First-principles data

compound, symmetry, case, method, remark, result
zinc-blende GaAs, F-43m, "C on As's site next to a vacancy of Ga, net spin 0 μB at charge 0 and 1 μB at charge -1, in a metastable form at charge -1", DD-r²SCAN, "the same atoms are lower as another defect; the pair isn't bound at some charges; other motions may carry the capture; such barriers missed their lab check, and real ones can be far lower", "Marcus-theory energy barrier to hole capture, initial charge -1 0.23 eV"
cubic diindium trioxide, -, "nearest-neighbor V_In–Mg_In pair, on the In site with 6 O neighbours at a mean 2.18 Å and the In site with 6 O neighbours at a mean 2.19 Å, net spin 4 μB at charge +2 and 3 μB at charge +1", HISS, "the same atoms are lower as another defect; such barriers missed their lab check, and real ones can be far lower", electron capture barrier from Marcus theory (initial charge state +2) 0.39 eV
GaN (gallium mononitride), -, "nearest-neighbor Zn_Ga–Li_Ga pair, net spin 2 μB at charge +1 and 1 μB at charge 0", r2SCAN, "the spin is unsure; from an extrapolated curve; such barriers missed their lab check, and real ones can be far lower", "electron capture barrier from Marcus theory (initial charge state +1) 0.75 eV; classical thermal barrier for hole capture from the 1D configuration-coordinate model, starting charge state 0 0.15 eV; Marcus-theory energy barrier to hole capture, initial charge 0 0.16 eV"
β-gallium sesquioxide, -, "nearest-neighbor V_Ga–N_O pair, on the Ga site with 4 O neighbours at a mean 1.84 Å and the O site with 3 Ga neighbours at a mean 1.87 Å, net spin 1 μB at charge +1 and 2 μB at charge 0, in a metastable form at charge +1", HISS, "it has rearranged away from the named sites; the same atoms are lower as another defect; one charge is never the lowest (negative U); one vibration describes it poorly; from an extrapolated curve; such barriers missed their lab check, and real ones can be far lower", electron capture barrier from Marcus theory (initial charge state +1) 0.20 eV
alpha-aluminum(III) oxide, R-3c, "point defect Ta_Al, net spin 0 μB at charge +2 and 1 μB at charge +1", HSE06, "such barriers missed their lab check, and real ones can be far lower", "electron capture barrier from Marcus theory (initial charge state +2) 1.25 eV; classical thermal barrier for hole capture from the 1D configuration-coordinate model, starting charge state +1 2.39 eV; Marcus-theory energy barrier to hole capture, initial charge +1 2.10 eV"
α-quartz SiO2, P3221, "Mg on Si's site next to a vacancy of O, net spin 1 μB at charge +1 and 0 μB at charge 0", DD-r²SCAN, "such barriers missed their lab check, and real ones can be far lower", "Marcus-theory energy barrier to hole capture, initial charge 0 0.36 eV"
anatase titanium(IV) oxide, -, "point defect Al_Ti, net spin 1 μB at charge 0 and 0 μB at charge -1", DD-r²SCAN, "the same atoms are lower as another defect; from an extrapolated curve; such barriers missed their lab check, and real ones can be far lower", electron capture barrier from Marcus theory (initial charge state 0) 0.46 eV
4H-carborundum, P63mc, "point defect Ga_Si, on the hexagonal site of Si, net spin 1 μB at charge 0 and 0 μB at charge -1", HSE06, "from an extrapolated curve; such barriers missed their lab check, and real ones can be far lower", "Marcus-theory energy barrier to hole capture, initial charge -1 0.00 eV"